Calculated properties

Crystal & Symmetry & Case & Theory & Result \\
\hline
WSiC2 & I-42d & +1% biaxial strain in the (001) plane & DFT (PBEsol) & strain perpendicular to the (001) plane -1.276 % \\
sodium calcium cobalt fluoride Na₂CaCoF₇ & #46 & - & PBE+U & highest spin magnetic moment among all atomic sites 3.280 Bohr magnetons \\
scandium aluminum nitride Sc₂AlN₃ & #146 & - & DFT (PBE) & Debye characteristic temperature from elastic data 593.8 K \\
MgInTe₂I & #10 & - & PET-MAD-S 1.6 (machine-learned potential) & volume per atom 33 Å^3/atom \\